When a neutral missing hafnium atom (VHf) in HfRu₂FeC (#123) (supercell of 30 atoms) is calculated with DFT-PBEsol, the mean outward shift of the defect site's first shell of neighbours is 0.022 Å and the largest shift of a host atom is 0.072 Å.